| crystal | symmetry | method | result |
|---|---|---|---|
| KBS4O14 | Cc | r²SCAN | mean Bader basin volume (K) 20.4 Å³; mean Bader basin volume (B) 1.2 Å³; mean Bader basin volume (S) 3.9 Å³; mean Bader basin volume (O) 17.1 Å³ |
| GaIn6 | #12 | r²SCAN | colour CIELAB (L*) 94; colour CIELAB (a*) 0.00; colour CIELAB (b*) -1; colour CIELAB (C*) 1 |
| Fe8Zr3Sc | #160 | r²SCAN with spin–orbit coupling | orbital moments (spins along c, Sc) -0.003 μB; orbital moments (spins along a, Sc) -0.002 μB |
| RuSbAs | #31 | r²SCAN | elastic constant (C44) 132 GPa; elastic constant (C55) 119 GPa; elastic constant (C66) 63.3 GPa |